{"compound": "monoclinic HoP5", "space_group": "No. 11", "method": "r²SCAN", "volume per atom [A^3/atom]": 20}
{"compound": "triclinic C9H9N3O6", "space_group": "No. 2", "method": "r2SCAN+rVV10", "volume per atom [A^3/atom]": 9}
{"compound": "tetragonal CaPt2Si2", "space_group": "No. 139", "method": "r²SCAN", "interband contribution to ε2 at 3 eV": 5.4, "interband contribution to ε2 at 5 eV": 5.3}
{"compound": "trigonal AcGeBO5", "space_group": "No. 152", "method": "r²SCAN", "actinium electric field gradient (Vzz) [×10²¹ V/m²]": -39.6, "asymmetry parameter of the electric field gradient at Ac": 0.37, "germanium electric field gradient (Vzz) [×10²¹ V/m²]": -10.4, "asymmetry parameter of the electric field gradient at Ge": 0.93, "abs(CQ) for Ge [MHz]": 49.1, "maximum germanium nuclear quadrupole resonance (NQR) frequency [MHz]": 7.59}
{"compound": "monoclinic La2Al2Ge3", "space_group": "No. 12", "method": "r²SCAN", "interband contribution to ε2 at 3 eV": 19, "interband contribution to ε2 at 5 eV": 9.6}
{"compound": "Gd5Ru2O12", "space_group": "C2/m", "method": "r²SCAN", "Curie-Weiss temperature θCW [K]": 0.11}
{"compound": "Ta3Te4Se2", "space_group": "C2/m", "method": "r2SCAN+rVV10", "bulk modulus B0 [GPa]": 38}
{"compound": "monoclinic NiTi(PO4)2", "space_group": "No. 11", "method": "r2SCAN+U", "effective hole mass along a direction 3° from the a axis [m_0]": 4.8, "hole effective mass along the b axis [m_0]": 8.3}